Within r2SCAN+rVV10, a vacuum-separated Hf₀.₅Zr₀.₅O₂ (101) slab containing 8 cation planes and constructed from the non-centrosymmetric orthorhombic structure (space group Pca2_1) (polar axis c, Hf and Zr in alternate planes, with 1 × (NH2⁻ added on the positive face and H⁺ added on the negative face) per 37 Å² cell) (remark: the same calculation in HSE06 missed its lab check; sensitive to the arrangement of H; the k-mesh can miss a band edge) is found to have an ionization energy from the bulk VBM at the positive polar surface of 6.52 eV and an ionisation energy I from bulk Ev at the surface with negative bound charge of 6.10 eV.
a free-standing (001) film of 6 cation layers cut from monoclinic (P21/c) HfO2 (at -1.5% biaxial strain, bare) was studied in HSE06 on r2SCAN+rVV10 geometries (remark: this method missed its lab check; the k-mesh can miss a band edge), where its ionization energy from the bulk VBM averaged over both surfaces equals 8.64 eV.
an unsupported 6-cation-layer ZrO₂ (001) slab cleaved from the antipolar Pbca phase (indexed on a 10.1 × 5.3 × 5.1 Å cell, at +3% biaxial strain, bare) was studied in one-shot HSE06 on r2SCAN+rVV10 orbitals and geometries (remark: not checked against measurements; the k-mesh can miss a band edge), where its average ionization potential of the two surfaces equals 8.72 eV, its electron affinity averaged over both surfaces equals 3.47 eV and its theoretical band gap (counting any surface states) equals 5.25 eV.